{"compound": "Fe3Al2Si3", "space_group": "P-1", "system": "S substituting for Si (11-fold site), 1 in 12", "method": "TASK", "remark": "doubtful", "calculated gap between filled and empty levels [eV]": 0.071}
{"compound": "YZr2Ni9", "space_group": "P4/mmm", "system": "neutral Ni vacancy (site 4 of 4), 48-atom cell", "method": "GGA-PBEsol", "remark": "doubtful", "density of states within about 0.4 eV of the Fermi level [states/eV per atom]": 0.392}
{"compound": "orthorhombic ZrSnS4", "space_group": "Imma", "system": "(110)-oriented surface, 5.1 Å thick", "method": "rSCAN", "ionization energy [eV]": 6.30}
{"compound": "MnSeTe", "space_group": "P3m1", "system": "sheet, 1 layer", "method": "HSE", "net magnetic moment [μB/atom]": 1.05}